Calculated properties

According to HSE06, indium substituting for hafnium neighboring zirconium substituting for hafnium in monoclinic HfO$_2$ (charge 0, spin 1/2, about C1 symmetry, nucleus: In with 7 O at 2.09 to 2.49 Å, part of the defect, 2.49 Å from the atom with the most spin) (remark: the isotropic part lacks core polarization) has a smallest-magnitude principal value of the ¹¹⁵In hyperfine tensor of -123 MHz, a principal ¹¹⁵In hyperfine coupling constant of intermediate magnitude of -130 MHz and a largest-magnitude principal component of the indium-115 hyperfine interaction of -132 MHz.
According to HSE06, Hf on In's site next to a vacancy of In in bixbyite In2O3 [Ia-3] (charge -1, spin 1/2, on the In site with 6 O at a mean 2.18 Å and the In site with 6 O at a mean 2.19 Å, about C1 symmetry, nucleus: In with 6 O at 2.06 to 2.30 Å, 2.3 Å from the atom with the most spin) (remark: this charge is never the stable one; the isotropic part lacks core polarization) has a smallest-magnitude principal value of the ¹¹⁵In hyperfine tensor of -138 MHz, a principal ¹¹⁵In hyperfine coupling constant of intermediate magnitude of -140 MHz and a largest-magnitude principal component of the indium-115 hyperfine interaction of -145 MHz.